Simulation summary

[transition-state theory on r2SCAN-D4//PBE0-D3(BJ) with Lindemann falloff] gas-phase reaction SiH3I → SiHI + H2 (remark: the same calculation in ωB97M-V missed its lab check on main-group rates): common logarithm of the gas-phase rate coefficient in s⁻¹ at 300 °C, N2 pressure 100 Pa = -8.6
[r2SCAN ΔSCF on r2SCAN+rVV10 geometries] pristine monoclinic HfO2(001), surface Hf atom (bonded to 4 O, and to O of the adsorbate; 0.8 Å below the adsorbate-free surface's top heavy atom) beside intact adsorbed acetylacetone (enol), at a coverage of 0.95/nm² (remark: its lab check passed, but had no case like this; the surface is metastable, as it has a lower form; its calibration, in a metal, may not carry over; at best metastable, as a reacted form is lower; a bond of the surface opens; less sure for a transition metal in a compound): Hf 4f7/2 XPS binding energy referred to the vacuum level of the surface before adsorption and calibrated to a single measured peak = 21.86 eV
[r2SCAN ΔSCF] glassy InGaZnO4, O atom (neighbours Ga at 1.90 Å (which has 4 O), Ga at 1.90 Å (4 O), Zn at 2.09 Å (4 O), Zn at 2.20 Å (5 O); 2.72 Å from the defect) at an O vacancy (charge +2; the missing O was bonded to 1 Ga and 3 Zn; nearest metals Zn at 2.1 Å, Zn at 2.6 Å, Zn at 2.7 Å, Ga at 2.9 Å and In at 3.5 Å) (remark: not checked against measurements; a learned potential made the glass; without the cell's charged background, about 0.2 eV higher per unit of positive charge): oxygen 1s core-level binding energy minus its mean value in the film without defects = 0.29 eV
[PBEsol ΔSCF on HSE06 geometries] (001)Si/SiO2 structure at 1.5% equibiaxial compressive strain, O atom (bonded to 2 Si at 1.63 to 1.64 Å with an angle of 141°; 0.4 Å into the Si from the interface) in a stack (remark: atoms' shifts narrowly missed their lab check; one small model of the interface; includes this model's interface dipole): oxygen 1s binding energy minus its average over the interior of the amorphous SiO2 layer = -1.44 eV, O 1s BE shift due to initial-state effects, relative to the average BE inside the a-SiO2 layer = -0.02 eV, final-state part of the O 1s CLS (vs. a-SiO2 interior mean) = -1.42 eV
[r2SCAN-D4//ωB97X-D3(BJ)] gas-phase DEA channel ZrCl3(O2CH) + e⁻ → ZrCl3 + O2CH⁻ (remark: not checked against measurements): thermodynamic threshold energy at 0 K = 1.80 eV
[PBEsol ΔSCF on r2SCAN+rVV10 geometries] α-cristobalite SiO2(101) with 4.9 single silanols per nm², Al atom (bonded to 3 H and N, and to O of the surface) of intact adsorbed AlH3(NEtMe2), coverage 0.61 per nm² (remark: its lab check passed, but had no case like this; its calibration, in a metal, may not carry over): Al 2p3/2 XPS binding energy referred to the vacuum level of the surface before adsorption and calibrated to a single measured peak = 78.43 eV
[optB88-vdW//rev-vdW-DF2] surface reaction RhCl_ad → Rh_ad + Cl_ad on Si/Rh(211) (Si precoverage 23.4 atoms nm⁻²), cell cross-section 1.07 nm^2 (remark: the same calculation in rev-vdW-DF2 missed its lab check on clean surfaces' barriers; the layer has a lower arrangement that the search missed; the surface itself rearranges; the layer rearranges into a lower form than its reference; only an estimate, as no saddle converged; a reactant or product has no intact minimum; the top lies below the separated reactants or products): ΔΔE_TS (covered − clean, each vs. gas phase) = -2.10 eV
[DFT (r2SCAN)] 4H-SiC, Co in an interstitial position (remark: a lower state may be missing): no. of unpaired e⁻ (charge +3) = 0.0, no. of unpaired e⁻ (charge +2) = 1, no. of unpaired e⁻ (charge +1) = 2, no. of unpaired e⁻ (charge 0) = 1, no. of unpaired e⁻ (charge -1) = 0.0, μ_Co in the PAW sphere at defect charge state q = +2 = 0.92 μ_B
[r2SCAN+rVV10] bare Cu(111), surface Cu atom (bonded to 9 Cu, and to Si of the adsorbate; level with the adsorbate-free surface's top heavy atom; one of 2 alike) beside reacted Si2Cl6 (split into Cl5Si2 (on Cu) and Cl (on Cu)), coverage 1.14 per nm² (remark: other products may be lower): min. Cu-Cu bond distance = 2.48 Å, length of the longest copper–copper bond = 2.55 Å, substrate–adsorbate bond distance d(Cu–Si) = 2.43 Å
[harmonic transition-state theory on rev-vdW-DF2] AlHI2(a) → AlI2(a) + H(a) on CoAl(110)-Al/Co (remark: this method missed its lab check on barriers; only an estimate, as no saddle converged): log10 of the reactive sticking coefficient at 300 °C = 0.0
[r2SCAN+rVV10//rev-vdW-DF2] conversion of adsorbed Ti(NH3)Cl to adsorbed Ti(HCl)(NH2) on the N/Ti-terminated TiN(100) surface (remark: this method puts whole depositions too far uphill): reaction energy relative to isolated adsorbed species, without coadsorbate interactions = 1.70 eV
[LAK + Landauer transport] Si substituting for Mo at the asymmetric 60° grain boundary (-9 3 4)/(-5 -1 20) in C11b MoSi2, minimum-energy configuration among those tested, 3.32 antisite atoms/nm² (remark: the same calculation in r2SCAN missed its lab check on pure metals' clean boundaries; a lower structure may exist; sensitive to the cell, as the crystal has few channels; may not be converged): Sharvin-corrected specific resistance = 37.4 fΩ m², electron reflection coefficient R (mean), (-9 3 4) side incidence = 79.5 %, electron reflection coefficient R (mean), (-5 -1 20) side incidence = 82.1 %, specific Landauer conductance (per unit area) = 0.02162 ×10¹⁵ S/m²